DFT results

TiCoAgAl [P4mm], (001) plane strained biaxially by -1.2%; DFT (PBE); calculated band gap Eg 0.00 eV
W2Mo2S3Se5 [Cm]; r2SCAN+D3(BJ); calculated band gap Eg 0.96 eV
LiHg [Pm-3m], on the lattice of LiMg; DFT (PBEsol); calculated band gap Eg 0.00 eV
barium monoferrite (BaFe2S4) [I4/m], +2.4% biaxial strain in the (001) plane, other dimensions held; r2SCAN meta-GGA; calculated band gap Eg 1.23 eV
InBr, two-dimensional structure; TPSS; calculated band gap Eg 2.42 eV
TaMo3S8 [Imm2]; DFT-LDA; calculated band gap Eg 0.00 eV
PbSb2Te4, two-dimensional structure; r2SCAN meta-GGA; calculated band gap Eg 0.99 eV
ordered Cd0.2Hg0.2Zn0.6Te [Cm], +3% [001] uniaxial strain; HSE06@PBE; calculated band gap Eg 1.35 eV
WZrS4 [P-6m2], (0001) plane strained biaxially by +1.5%; DFT-LDA; calculated band gap Eg 0.00 eV
TaNbMo3 [Cm], +1% [010] uniaxial strain; rev-vdW-DF2; calculated band gap Eg 0.00 eV
NaAgF2 [P4/mmm]; GW (G0W0@PBEsol); calculated band gap Eg 2.42 eV
BiInO3 [R-3]; revTPSS; calculated band gap Eg 1.66 eV